Simulation summary

According to HSE06 on r2SCAN geometries, a Ga atom (bonded to 4 O; 3.94 Å from the defect) at an O vacancy holding one H (charge -1; as H on metal; the missing O was bonded to 2 In, 1 Ga and 1 Zn; nearest metals In at 2.0 Å, In at 2.2 Å, Ga at 2.2 Å, Zn at 2.3 Å and Ga at 3.5 Å) in amorphous oxide with a metal composition of In:Ga:Zn = 1:3:2 (remark: such values missed their lab check; a learned potential made the glass; metals trap two of the electrons, and in HSE06 such forms are almost never as stable as charge +1) has a ⁷¹Ga quadrupole coupling C_Q (eQV_zz/h) of 11.3 MHz. According to LAK on r2SCAN geometries, a Ga atom (bonded to 5 O at 1.84 to 2.06 Å) in amorphous oxide with a metal composition of In:Ga:Zn = 5:1:3 (defect-free, melt-quenched sample 4) (remark: such values missed their lab check; a learned potential made the glass) has a ⁷¹Ga quadrupole coupling C_Q (eQV_zz/h) of -14.6 MHz. According to r2SCAN, a Ga atom (bonded to 4 O; 2.64 Å from the defect) at interstitial H (charge -1; as H on metal; nearest metals Ga at 1.6 Å, Zn at 1.8 Å, Zn at 2.5 Å, Ga at 2.6 Å and Zn at 2.7 Å) in amorphous InGaZnO4 cooled from the melt at 3 K/ps (remark: such values missed their lab check; a learned potential made the glass; usually not the lowest form at this charge) has a ⁷¹Ga quadrupole coupling C_Q (eQV_zz/h) of 23.5 MHz and an electric field gradient asymmetry parameter of 0.78. At the r2SCAN level, a Ga atom (bonded to 5 O at 1.89 to 2.01 Å) in indium gallium oxide (amorphous, 1 In per 2 Ga) (defect-free, melt-quenched sample 2) (remark: such values missed their lab check; a learned potential made the glass; the sign means little, as η is near 1) shows a ⁷¹Ga quadrupole coupling C_Q (eQV_zz/h) of -14.2 MHz and an electric field gradient asymmetry parameter of 0.97. At the LAK on r2SCAN geometries level, a Ga atom (bonded to 4 O at 1.80 to 1.89 Å) in amorphous oxide with a metal composition of In:Ga:Zn = 2:1:1 (defect-free, melt-quenched sample 3) (remark: such values missed their lab check; a learned potential made the glass) shows a ⁷¹Ga quadrupole coupling C_Q (eQV_zz/h) of 18.4 MHz. At the r2SCAN level, a Ga atom (bonded to 4 O at 1.83 to 1.88 Å) in amorphous oxide with a metal composition of In:Ga:Zn = 5:1:6 (defect-free, melt-quenched sample 2) (remark: such values missed their lab check; a learned potential made the glass) shows a ⁷¹Ga quadrupole coupling C_Q (eQV_zz/h) of 19.3 MHz and an electric field gradient asymmetry parameter of 0.59. According to LAK on r2SCAN geometries, a Ga atom (bonded to 5 O at 1.85 to 2.06 Å) in amorphous oxide with a metal composition of In:Ga:Zn = 3:1:1 (defect-free, melt-quenched sample 3) (remark: such values missed their lab check; a learned potential made the glass) has a ⁷¹Ga quadrupole coupling C_Q (eQV_zz/h) of 16.5 MHz. According to HSE06 on r2SCAN geometries, a Ga atom (bonded to 5 O at 1.86 to 2.14 Å) in amorphous oxide with a metal composition of In:Ga:Zn = 1:2:1 (defect-free, melt-quenched sample 2) (remark: such values missed their lab check; a learned potential made the glass) has a ⁷¹Ga quadrupole coupling C_Q (eQV_zz/h) of 12.8 MHz. At the HSE06 on r2SCAN geometries level, a Ga atom (bonded to 4 O; 3.82 Å from the defect) at interstitial H (charge -1; as H on metal; nearest metals Ga at 1.6 Å, In at 2.5 Å, Zn at 3.3 Å, Zn at 3.3 Å and In at 3.3 Å) in amorphous oxide with a metal composition of In:Ga:Zn = 2:2:1 (remark: such values missed their lab check; a learned potential made the glass; usually not the lowest form at this charge) shows a ⁷¹Ga quadrupole coupling C_Q (eQV_zz/h) of -17.6 MHz. At the LAK on r2SCAN geometries level, a Ga atom (bonded to 5 O; 3.31 Å from the defect) at an O vacancy (charge 0; the missing O was bonded to 3 In and 1 Ga; nearest metals In at 1.7 Å, In at 2.0 Å, Ga at 2.2 Å, In at 2.7 Å and Ga at 3.3 Å) in indium gallium oxide (amorphous, 2 In per 1 Ga) (remark: such values missed their lab check; a learned potential made the glass; includes a lasting rearrangement of the glass; the sign means little, as η is near 1) shows a ⁷¹Ga quadrupole coupling C_Q (eQV_zz/h) of 15.7 MHz. According to HSE06 on r2SCAN geometries, a Ga atom (bonded to 4 O; 3.87 Å from the defect) at interstitial H (charge -1; as H on metal; nearest metals In at 1.8 Å, Ga at 1.8 Å, Zn at 2.8 Å, Ga at 3.0 Å and In at 3.1 Å) in amorphous oxide with a metal composition of In:Ga:Zn = 2:3:1 (remark: such values missed their lab check; a learned potential made the glass; usually not the lowest form at this charge) has a ⁷¹Ga quadrupole coupling C_Q (eQV_zz/h) of 6.4 MHz. According to HSE06 on r2SCAN geometries, a Ga atom (bonded to 5 O at 1.85 to 2.14 Å) in amorphous In-Ga oxide (In:Ga = 1:1) (defect-free, quenched sample 4) (remark: such values missed their lab check; a learned potential made the glass) has a ⁷¹Ga quadrupole coupling C_Q (eQV_zz/h) of -15.3 MHz. At the HSE06 on r2SCAN geometries level, a Ga atom (bonded to 5 O at 1.86 to 2.11 Å) in gallium zinc oxide (amorphous, 1 Ga per 1 Zn) (defect-free, melt-quenched sample 1) (remark: such values missed their lab check; a learned potential made the glass) shows a ⁷¹Ga quadrupole coupling C_Q (eQV_zz/h) of -11.7 MHz. At the LAK on r2SCAN geometries level, a Ga atom (bonded to 4 O; 2.85 Å from the defect) at an O vacancy holding two H (charge 0; as two H on metals; the missing O was bonded to 4 Ga; nearest metals Ga at 1.8 Å, Ga at 2.1 Å, Ga at 2.2 Å, Ga at 2.3 Å and Ga at 3.2 Å) in amorphous Ga2O3 (remark: such values missed their lab check; a learned potential made the glass) shows a ⁷¹Ga quadrupole coupling C_Q (eQV_zz/h) of -20.6 MHz. According to HSE06 on r2SCAN geometries, a Ga atom (bonded to 5 O at 1.87 to 1.97 Å) in gallium zinc oxide (amorphous, 5 Ga per 1 Zn) (defect-free, melt-quenched sample 1) (remark: such values missed their lab check; a learned potential made the glass) has a ⁷¹Ga quadrupole coupling C_Q (eQV_zz/h) of -7.1 MHz. According to HSE06 on r2SCAN geometries, a Ga atom (neighbours O at 1.82, 1.84 and 1.85 Å; H at 1.70 Å; nearest metal Zn at 2.95 Å; 1.7 Å from the defect) at an O vacancy holding one H (charge +1; as H on metal; the missing O was bonded to 1 In, 1 Ga and 2 Zn; nearest metals Ga at 1.9 Å, Zn at 2.0 Å, Zn at 2.4 Å, In at 2.8 Å and Zn at 3.6 Å) in amorphous oxide with a metal composition of In:Ga:Zn = 1:3:6 (remark: such values missed their lab check; a learned potential made the glass) has a ⁷¹Ga quadrupole coupling C_Q (eQV_zz/h) of 26.3 MHz and an electric field gradient asymmetry parameter of 0.16. According to HSE06 on r2SCAN geometries, a Ga atom (bonded to 4 O; 2.93 Å from the defect) at an O vacancy (charge 0; the missing O was bonded to 1 In, 1 Ga and 2 Zn; nearest metals Zn at 1.6 Å, Zn at 1.7 Å, In at 2.1 Å, Ga at 2.9 Å and Ga at 3.7 Å) in amorphous oxide with a metal composition of In:Ga:Zn = 1:1:2 (remark: such values missed their lab check; a learned potential made the glass; includes a lasting rearrangement of the glass) has a ⁷¹Ga quadrupole coupling C_Q (eQV_zz/h) of 33.3 MHz. At the LAK on r2SCAN geometries level, a Ga atom (bonded to 4 O and 1 H; to 5 O without the defect; 1.90 Å from the defect) at an O vacancy holding one H (charge -1; as H on metal; the missing O was bonded to 3 Ga; nearest metals Ga at 1.8 Å, Ga at 2.0 Å, Ga at 2.3 Å, In at 2.8 Å and Ga at 2.9 Å) in amorphous oxide with a metal composition of In:Ga:Zn = 1:4:1 (remark: such values missed their lab check; a learned potential made the glass; metals trap two of the electrons, and in HSE06 such forms are almost never as stable as charge +1; includes a lasting rearrangement of the glass) shows a ⁷¹Ga quadrupole coupling C_Q (eQV_zz/h) of -22.0 MHz. According to r2SCAN, a Ga atom (bonded to 6 O; 3.88 Å from the defect) at interstitial H (charge -1; as H on metal; nearest metals Zn at 1.7 Å, Zn at 1.8 Å, Zn at 1.9 Å, Ga at 3.1 Å and Ga at 3.5 Å) in amorphous Ga-Zn oxide (Ga:Zn = 2:1) (remark: such values missed their lab check; a learned potential made the glass; usually not the lowest form at this charge; includes a lasting rearrangement of the glass) has a ⁷¹Ga quadrupole coupling C_Q (eQV_zz/h) of -22.8 MHz and an electric field gradient asymmetry parameter of 0.81. According to HSE06 on r2SCAN geometries, a Ga atom (neighbours O at 1.84, 1.86 and 1.88 Å; H at 1.72 and 1.91 Å; nearest metal In at 3.02 Å; 1.72 Å from the defect) at an O vacancy holding two H (charge 0; as two H on metals; the missing O was bonded to 2 In and 2 Ga; nearest metals Ga at 1.7 Å, Ga at 2.2 Å, In at 2.4 Å, In at 2.4 Å and Zn at 3.6 Å) in amorphous oxide with a metal composition of In:Ga:Zn = 4:2:3 (remark: such values missed their lab check; a learned potential made the glass) has a ⁷¹Ga quadrupole coupling C_Q (eQV_zz/h) of 24.4 MHz and an electric field gradient asymmetry parameter of 0.52. At the LAK on r2SCAN geometries level, a Ga atom (bonded to 5 O; 2.41 Å from the defect) at interstitial H (charge +1; as a hydroxyl; nearest metals Zn at 2.3 Å, Ga at 2.4 Å, Zn at 2.7 Å, In at 2.8 Å and Ga at 2.9 Å) in amorphous oxide with a metal composition of In:Ga:Zn = 3:1:2 (remark: such values missed their lab check; a learned potential made the glass) shows a ⁷¹Ga quadrupole coupling C_Q (eQV_zz/h) of -15.3 MHz.